DFT results

1. Sc6LuGaO (No. 216), lattice parameters set to Y6LuGaO values: DFT-r2SCAN density of states N(E) averaged over approximately E_F ± 0.2 eV 0.790 states/eV per atom